Formula & System & Theory & Result \\
\hline
atomic N on PF$_3$-precovered Mo(110) (3.6 PF$_3$/nm²) & 1.12 nm² of surface per periodic cell & rev-vdW-DF2 & d$_{min}$(N–Mo), adsorbate N to surface Mo 1.94 Å \\
NH2 adsorbed on Si-terminated Mo5Si3(110) & - & rev-vdW-DF2 & d$_{min}$(N–Mo), adsorbate N to surface Mo 2.15 Å; nitrogen–hydrogen bond length in the adsorbate 1.02 Å \\